Computed values

V_O with added N near the a-La2O3/a-SiO2 interface (1.8 Å into the amorphous La2O3 from interface 1) was studied in HSE06 (remark: one site in one model; shallow levels aren't counted; the passivant doesn't stay bonded at the defect; the defect moves or rebonds away from this site; includes a wider rearrangement of the stack; a more oxidized form may be more stable; its depth differs with its charge), where its stable charge state at the a-La2O3 VBM equals 5 e and its stable charge state at the CBM of amorphous La2O3 equals -1 e.